{"formula": "a-HfO₂ on monolayer WSe₂", "case": "O atom (bonded to 2 Hf at 1.98 to 2.01 Å with an angle of 104°; 5.5 Å into the amorphous HfO2 from the interface) in a stack", "xc": "HSE06 ΔSCF on HSE06+D3(BJ) geometries", "remark": "atoms' shifts narrowly missed their lab check; one small model of the interface", "core-level O 1s binding-energy shift (relative to the mean line inside the amorphous HfO2) [eV]": -0.61}
{"formula": "CH₃-functionalized a-SiO₂ with 4.1 Si-CH₃ sites per nm²", "case": "O atom (in a molecule with no bond to the surface; bonded to P) of intact adsorbed BuPO3H2, coverage 0.69 per nm²", "xc": "r2SCAN ΔSCF on r2SCAN+rVV10 geometries", "remark": "not checked against measurements; one small patch, and a learned potential made the glass", "core-level O 1s binding-energy shift (relative to O bonded to P in gaseous BuPO3H2) [eV]": -1.31, "initial-state part of the O 1s shift (relative to O bonded to P in gaseous BuPO3H2) [eV]": -0.37, "final-state (screening) part of the O 1s shift (relative to O bonded to P in gaseous BuPO3H2) [eV]": -0.94}